First-principles data

anatase TiO2 with 4 In for Ti and 4 Sb for Ti in 8 formula units, lowest arrangement found, stress-free, space group I-4m2, the ideal anatase cell's axes a ≤ b | PBEsol on r2SCAN+rVV10 geometries (remark: not checked against measurements) | mean Born effective charge of Sb along a 5.29 e | mean Born effective charge of Sb along b 5.29 e | mean Born effective charge of Sb along c 4.33 e | mean Born effective charge of In along a 3.16 e | mean Born effective charge of In along b 3.16 e | mean Born effective charge of In along c 3.72 e
rutile TiO2 codoped with 2 Sc_Ti and 2 Sb_Ti per 8 f.u., most favorable arrangement found, cell and ions relaxed, space group C2/m, axes referred to ideal rutile, a ≤ b | PBEsol on r2SCAN+rVV10 geometries (remark: not checked against measurements) | mean Born effective charge of Sb along a 5.22 e | mean Born effective charge of Sb along b 5.22 e | mean Born effective charge of Sb along c 5.66 e | mean Born effective charge of O along a -2.61 e | mean Born effective charge of O along b -2.61 e | mean Born effective charge of O along c -2.99 e